## gas-phase protolysis TiCpCl3 + HI → TiCl3I + CpH
ωB97X-D3(BJ) results
length of the first reactant's titanium–carbon bond undergoing reaction: 2.32 angstrom
Mayer bond order of the reacting Ti-C bond in the first reactant: 2.13
Ti partial charge in the first reactant (Hirshfeld scheme): 0.35 e
r(H-I) for the reacting bond of reactant 2: 1.61 angstrom
H–I Mayer bond order in the second reactant (reacting bond): 0.99